Crystal & Symmetry & Case & Theory & Remark & Result \\
\hline
baddeleyite-type hafnia & - & Sc–Sc defect pair (ScHf–ScHf), charge -1, spin 1/2, about C1 symmetry, nucleus: Sc with 7 O at 2.06 to 2.33 Å, part of the defect, 2.17 Å from the atom with the most spin & HSE06 hybrid DFT & this charge is never the stable one & Voronoi spin population of the atom -0.009 electrons; atomic s spin population ρs (PAW sphere) -0.001 electrons; p contribution to the site's PAW-sphere spin magnetisation -0.002 electrons; integrated d spin density inside the atomic PAW sphere -0.009 electrons \\
HZO (HfZrO4) & Pc, no. 7 & W–H defect pair (W_Hf–H_i), polar orthorhombic phase, Hf and Zr in alternate (001) planes, charge +1, spin 1, about C1 symmetry, nucleus: O with 1 W at 2.07 Å, 2 Zr at 2.15 to 2.28 Å and 1 Hf at 2.23 Å, 2.07 Å from the atom with the most spin & r2SCAN on HSE06 geometries & in a test radical the isotropic part was over 25% off the all-electron value & a_iso(¹⁷O) -2.75 MHz; ¹⁷O dipolar hyperfine coupling T (A∥ = a_iso + 2T) 2.01 MHz \\